Calculated properties

Within DFT-PBEsol, InB2N2P (Cm) is found to have a formation energy per atom of -0.18 eV/atom.
Cd2SeTe (P4/nmm) (started as Pmn21) was studied in TPSS (remark: doubtful: it includes the strain energy of another functional's geometry), where its formation energy per atom equals -0.37 eV/atom.
Within DFT-r2SCAN, Pb2ZrTiO6 (Pmm2) is found to have a formation energy per atom of -2.66 eV/atom.
Ta4Fe3Ni9 (P-6m2) was studied in DFT-PBE, where its formation energy per atom equals -0.27 eV/atom.